NiSnO$_3$ (R$\bar{3}$, No. 148), start: HSE06
functional: spin-polarised G0W0 from HSE06 (with r2SCAN+U's spin-orbit coupling added)
HSE06+G0W0 band gap with spin-orbit coupling: 4.08 eV
conduction-band-edge exchange splitting ΔE$_{ex}$ (G₀W₀/HSE06 + SOC): 0.00 eV
onset of unoccupied d states measured from E$_C$ (G0W0+SOC, HSE06 starting point): 2.29 eV

AlTiSe3 (P21/m)
functional: r2SCAN+rVV10
remark: the magnetic order is undecided
net magnetic moment μ: 0.09 μ_B/atom

Cs5CBr4 (P-1)
functional: DFT-HSE06
theoretical minimum vertical gap between the valence and conduction bands: 3.57 eV

BaTi$_2$O$_4$ (P2$_1$/m, No. 11)
functional: r2SCAN+U
theoretical minimum vertical gap between the valence and conduction bands: 1.30 eV

Ti$_2$VN$_4$ (Fd$\bar{3}$m, No. 227)
functional: DFT-r2SCAN
mass per unit volume: 4.61 g/cc
formation energy with respect to competing phases: 175 meV atom⁻¹
cohesive energy: 6.09 eV atom⁻¹
D(E$_F$): 0.43 per eV per atom

BaYAuSe$_3$ (Cmcm, No. 63)
functional: the RPA on the volume (on r2SCAN's orbitals)
RPA atomic volume: 26.42 Å3/atom

Ti$_8$MnPd$_3$In$_4$ (P4/mmm, No. 123)
functional: DFT-r2SCAN
cell volume per atom: 17.5 Å3/atom

HfTaN$_3$ (Pcca, No. 54)
functional: DFT-r2SCAN
net magnetic moment μ: 0.00 μ_B/atom

Rh$_2$RuTe$_6$ (Pbca, No. 61)
functional: r2SCAN+rVV10
cell volume per atom: 22.4 Å3/atom

CuRuO$_3$ (P2/m, No. 10)
functional: DFT-r2SCAN
net magnetic moment μ: 0.00 μ_B/atom

YPt7Al4 (I4/mmm)
functional: the RPA on formation and cohesion (on r2SCAN's orbitals)
RPA formation energy: -1.06 eV atom⁻¹
cohesive energy in the random-phase approximation: 5.75 eV atom⁻¹

RbAgSnBi$_2$ (I4mm, No. 107)
functional: r2SCAN+rVV10
cell volume per atom: 31.6 Å3/atom

α-Cr$_2$O$_3$
functional: DFT-HSE06
theoretical energy band gap: 4.53 eV
measured: band gap = 3.5 eV (eskolaite)

Sn$_3$Se$_5$ (C2/m, No. 12)
functional: r2SCAN+rVV10
mass per unit volume: 5.78 g/cc
formation energy with respect to competing phases: 14 meV atom⁻¹
cohesive energy: 3.43 eV atom⁻¹

PtSb$_4$Si$_4$Te$_{11}$ (P1, No. 1)
functional: r2SCAN+rVV10
shear elastic modulus: 13 GPa
Young modulus: 34 GPa

Ni$_3$ScF$_{15}$ (R32, No. 155)
functional: DFT-r2SCAN
formation energy per atom: -2.12 eV atom⁻¹